Simulation summary

Calculations on the band of the symmetric Si-C stretch of CH3 bonded to Si (one mode per cell) at the reacting site before the step O-H* + O-SiMe2(NMe2)* → (O)2SiMe2* + HNMe2 (earlier: SiMe2(NMe2)2 binds at O-H and loses NMe2 as HNMe2) on amorphous SiO2 with 4.1 OH per nm² (1.5 nm² cell) with r2SCAN+rVV10 (remark: not checked against measurements; one small patch, and a learned potential made the glass; less sure, as it couples to atoms that were held) yield a surface-normal component of the infrared intensity per cell of 5.7 km/mol.
With PBEsol, we obtain for the band of the rock of NH2 bonded to Si (the higher in wavenumber of 2 such; one mode per cell) at the reacting site after the step Ru(dmbd)(CO)3 → Ru(dmbd)(CO)2* + CO (dmbd = 2,3-dimethylbutadiene) on β-phase Si3N4 (0001) surface with areal densities of 6.0 NH2/nm² and 6.0 NH/nm² (1.5 nm² supercell) (remark: not checked against measurements; the product may have lower forms; less sure, as it couples to atoms that were held) a surface-normal component of the infrared intensity per cell of 2.1 km/mol.
Calculations on the band of the Si-C stretch of CH3 bonded to Si (mixed with the wag of SiH2 bonded to C and Ge; one mode per cell) at the reacting site after the step SiH3CH3(g) → SiH2CH3* + H* (at two bonded surface atoms (bare Ge and bare Ge)) on Si(110) surface with all other sites capped by H (1.3 nm² supercell) with rev-vdW-DF2 (remark: not checked against measurements; the product may have lower forms) yield a surface-normal component of the infrared intensity per cell of 26 km/mol.